DFT results

With DFT-PBEsol, we obtain for HfPd9Si2 (space group P4/mmm, tetragonal) a DOS within ~0.4 eV of E_F of 0.377 states/eV per atom, a shear modulus (VRH average) of 79.21 GPa, a Hill Young's modulus E_H of 210.6 GPa, a single-crystal elastic constant C11 of 279.0 GPa, a single-crystal elastic constant C12 of 172.1 GPa and a single-crystal elastic constant C13 of 166.4 GPa.